Calculated properties

a-InGaZnO4 cooled at a rate of 270 × 10¹² K/s, O atom (bonded to 3 In and 1 Ga at 1.87 to 2.20 Å), defect-free, quenched sample 4 / r2SCAN with semicore states (remark: such values missed their lab check; a learned potential made the glass) / ¹⁷O C_Q: -1.64 MHz
anatase TiO2 with 2 Y for Ti and 1 O vacancy in 12 formula units, lowest arrangement found, stress-free, space group P1, the ideal anatase cell's axes a ≤ b, single domain at 0 K and fixed strain / PBEsol (remark: the same calculation in r2SCAN+rVV10 missed its lab check; the cell is polar, so this may be a frozen ferroelectric's response) / average static dielectric constant: 33.8 / εs along a: 50.1 / zero-frequency dielectric constant for E ∥ b: 28.0 / static relative permittivity along the c axis: 23.2
aqueous [HfF2(OH)3(H2O)]⁻, octahedral, singlet / ωB97M-V/SMD//B3LYP-D4 with 12 explicit outer waters / summed IAO partial charge of the outer waters: -0.26 e
Al(CH3)3* + Ti(CH3)Cl3* ⟶ Al(CH3)3Cl* + Ti(CH3)Cl2* step at the Al-terminated γ-TiAl (110) slab / harmonic transition-state theory on rev-vdW-DF2 (remark: this method missed its lab check on barriers; close to its periodic image, so may depend on the cell's size; only an estimate, as no saddle converged; further bonds break past the saddle) / log10 of the forward rate constant in s⁻¹ at 200 °C, per site at unit coverages: -1.2 / log10 of the forward rate constant in s⁻¹ at 300 °C, per site at unit coverages: 1.1 / log10 of the forward rate constant in s⁻¹ at 400 °C, per site at unit coverages: 2.8 / common logarithm of the rate constant of the back reaction in s⁻¹ per site, at 300 °C and unit coverages: 6.2